Computed values

transition-state theory on HSE06-D3(BJ)//r2SCAN+rVV10 gives the reaction O-H* + TiCl4 → O-TiCl3* + HCl at a full inhibitor layer of acetic acid (bound by AcOH + OH* → C2H3O2* + H2O; 3.4 per nm²) on amorphous SiO2 with 4.1 OH per 100 Å² of surface (A = 1.45 nm², P = 10 Pa) (remark: not checked against measurements; one patch of a glass that a learned potential made; the slab has a lower form; with estimated vibrations) a log10 of net reaction events per site per second at 150 °C, disregarding competing reactions of -8.0, a log10 of net reaction events per site per second at 250 °C, disregarding competing reactions of -6.6 and a log10 of net reaction events per site per second at 350 °C, disregarding competing reactions of -5.6.
transition-state theory on r2SCAN+rVV10 predicts that the reaction Hf(MeCp)2Me(OMe) → C14H19HfO* + H* (by C-H scission; Hf(MeCp)2Me(OMe) = methoxo(methyl)bis(methylcyclopentadienyl)hafnium) at a full inhibitor layer of 3-hexyne (bound by hexyne → C6H9* + ½ H2; 3.2 per nm²), less one molecule per cell, on bare Ru(0001) (1.57 nm² cell, gas at 10 Pa) (remark: not checked against measurements; assumes that the H is carried off; with estimated vibrations) has a log10 of net reaction events per site per second at 150 °C, disregarding competing reactions of -5.1, a log10 of net reaction events per site per second at 250 °C, disregarding competing reactions of -5.0 and a log10 of net reaction events per site per second at 350 °C, disregarding competing reactions of -4.8.
transition-state theory on ωB97M-V//r2SCAN+rVV10 predicts that the reaction O-H* + Hf(NMe2)4 → O-Hf(NMe2)3* + HNMe2 (Hf(NMe2)4 = tetrakis(dimethylamido)hafnium) at a full inhibitor layer of methoxytrimethylsilane (bound by SiMe3(OMe) + H* → SiC3H9* + CH4O; 2.5 per nm²) on amorphous HfO2 with 6.7 OH per 100 Å² of surface (A = 1.19 nm², P = 10 Pa) (remark: not checked against measurements; a surface atom is drawn up, over an unknown barrier; one patch of a glass that a learned potential made; the top may be a constrained point on the way into the layer; with estimated vibrations) has a log10 of net reaction events per site per second at 150 °C, disregarding competing reactions of -13.3, a log10 of net reaction events per site per second at 250 °C, disregarding competing reactions of -11.8 and a log10 of net reaction events per site per second at 350 °C, disregarding competing reactions of -10.8.
transition-state theory on HSE06-D3(BJ)//r2SCAN+rVV10 predicts that the reaction [C4H11N]* + HfCl4 → [C4H11N]·HfCl4* at a full inhibitor layer of butylamine (bound by BuNH2 → C4H11N*; 1.7 per nm²) on amorphous Si3N4 surface with 4.3 NH2 nm⁻² and 4.3 NH nm⁻² (A = 1.16 nm², P = 10 Pa) (remark: not checked against measurements; an unconfirmed saddle; its edge-sharing tetrahedra may be unusually reactive; one patch of a glass that a learned potential made; the product can fall back, so it assumes a further step that takes 1 s; the reference layer relaxed to a lower form; the separated products may be too high; the slab has a lower form; with estimated vibrations) has a log10 of net reaction events per site per second at 150 °C, disregarding competing reactions of -11.1, a log10 of net reaction events per site per second at 250 °C, disregarding competing reactions of -9.0 and a log10 of net reaction events per site per second at 350 °C, disregarding competing reactions of -7.6.
transition-state theory on ωB97M-V//r2SCAN+rVV10 predicts that the reaction WOCl4 → WOCl3* + Cl* (with one of the surface's O pulled off it and onto the W in the product's settled form) on amorphous Al2O3 with 7.2 OH per 100 Å² of surface (A = 1.11 nm², P = 10 Pa) (remark: r2SCAN+rVV10 missed its lab check on sticking probabilities; a higher saddle may lie on the way; includes a surface proton's move; one patch of a glass that a learned potential made; other bonds change too; the product can fall back, so it assumes a further step that takes 1 s; the slab has a lower form; with estimated vibrations) has a log10 of net reaction events per site per second at 150 °C, disregarding competing reactions of 4.1, a log10 of net reaction events per site per second at 250 °C, disregarding competing reactions of 4.0, a log10 of net reaction events per site per second at 350 °C, disregarding competing reactions of 3.4 and a log10 of net reaction events per site per second at 450 °C, disregarding competing reactions of 1.3.
transition-state theory on optB88-vdW//r2SCAN+rVV10 predicts that the reaction [C5H14NSi]* + Zr(NMe2)4 → NMe2* + [C5H14NSi]Zr(NMe2)3* (Zr(NMe2)4 = tetrakis(dimethylamido)zirconium) at a full inhibitor layer of (dimethylamino)trimethylsilane (bound by SiMe3(NMe2) → SiC5H14N* + ½ H2; 2.0 per nm²) on W (110), bare (A = 1.48 nm², P = 10 Pa) (remark: not checked against measurements; the product can fall back, so it assumes a further step that takes 1 s; with estimated vibrations) has a log10 of net reaction events per site per second at 150 °C, disregarding competing reactions of -22.8, a log10 of net reaction events per site per second at 250 °C, disregarding competing reactions of -20.0 and a log10 of net reaction events per site per second at 350 °C, disregarding competing reactions of -19.6.
transition-state theory on optB88-vdW//r2SCAN+rVV10 gives the reaction [C2H3O2]* + MoCp2H2 → H* + [C2H3O2]MoH(C5H5)2* (MoCp2H2 = bis(cyclopentadienyl)dihydridomolybdenum) at a full inhibitor layer of acetic acid (bound by AcOH → C2H3O2* + ½ H2; 5.6 per nm²), less one molecule per cell, on clean TiN(100) (A = 1.78 nm², P = 10 Pa) (remark: not checked against measurements; a spectator ligand has slipped on or left its metal; from a constrained structure, not a true saddle; the constraint may raise the top; the product can fall back, so it assumes a further step that takes 1 s; with estimated vibrations) a log10 of net reaction events per site per second at 150 °C, disregarding competing reactions of -29.6, a log10 of net reaction events per site per second at 250 °C, disregarding competing reactions of -25.3 and a log10 of net reaction events per site per second at 350 °C, disregarding competing reactions of -23.4.